DFT results

Calculations on Pt at an interstitial site in monoclinic B<sub>4</sub>C [Cm] (best-case growth conditions for incorporation, μ_Pt = -0.35 eV with the elemental standard state as zero) with r2SCAN with HSE06 band edges (remark: a lower state may be missing; not checked against measurements) yield a formation energy with Fermi level at valence band top (charge +1) of 6.10 eV, a formation energy with Fermi level at valence band top (charge 0) of 7.14 eV, a formation energy with Fermi level at valence band top (charge -1) of 10.43 eV, a formation energy with Fermi level at valence band top (charge -2) of 13.39 eV, a formation energy with Fermi level at valence band top (charge -3) of 17.77 eV and a formation energy with Fermi level in mid gap of 7.14 eV.
Calculations on interstitial Fe in wurtzite BeO [P63mc] (with the pure elements as reservoirs) with HSE06 (remark: a lower state may be missing; the guest may have taken a host atom's site; a hybrid suits this metal reservoir poorly; not checked against measurements) yield a formation energy with Fermi level at valence band top (charge +3) of -2.35 eV, a formation energy with Fermi level at valence band top (charge +2) of -0.76 eV and a formation energy with Fermi level at valence band top (charge 0) of 9.93 eV.